| Compound | Functional | Result |
|---|---|---|
| Al0.5Ga0.5N/In0.0625Al0.375Ga0.5625N on GaN(0001) | HSE06 with spin–orbit coupling | E_c(In₀.₀₆₂₅Al₀.₃₇₅Ga₀.₅₆₂₅N) - E_c(Al₀.₅Ga₀.₅N) -0.326 eV; calculated E_g(Al₀.₅Ga₀.₅N) 4.121 eV; calculated E_g(In₀.₀₆₂₅Al₀.₃₇₅Ga₀.₅₆₂₅N) 3.664 eV |
| Ti on α-Ga₂O₃(0001) | r²SCAN | areal energy density of the interface -5.29 J m-2 |
| orthorhombic In₄Se₃(010)/tetragonal Cu₂ZnSiTe₄(001) stack | r²SCAN+rVV10 with HSE06 band edges | E_v(In₄Se₃) - E_v(Cu₂ZnSiTe₄) -0.20 eV; E_c(In₄Se₃) - E_c(Cu₂ZnSiTe₄) -0.45 eV |
| P42/mnm CoF2(101) on Fm-3m Li2O(111) | r²SCAN+rVV10 with HSE06 band edges | E_v(CoF₂) - E_v(Li₂O) -0.49 eV; E_c(CoF₂) - E_c(Li₂O) -2.19 eV |
| rhombohedral PdCoO₂(011̄2)/orthorhombic InGaN₂(100) [wurtzite (11-20)] | r²SCAN+rVV10 | minimum distance across the interface d_min 1.96 Å; interfacial dipole energy 0.25 eV |
| Pm-3m Ca3SnO(100) on P42/mnm NiF2(100) | r²SCAN+rVV10 with HSE06 band edges | E_v(Ca₃SnO) - E_v(NiF₂) 4.80 eV; E_c(Ca₃SnO) - E_c(NiF₂) -0.95 eV |
| rhombohedral RbLaSe₂(101̄4)/orthorhombic AlInN₂(100) [wurtzite (11-20)] stack | r²SCAN+rVV10 with HSE06 band edges | E_v(RbLaSe₂) - E_v(AlInN₂) 0.12 eV; E_c(RbLaSe₂) - E_c(AlInN₂) 0.48 eV |
| monoclinic HfS₃(001)/rhombohedral CaMgC₂O₆(213̄4) | r²SCAN+rVV10 | W_sep 0.26 J m-2; minimum distance across the interface d_min 2.90 Å; interfacial dipole energy -0.26 eV |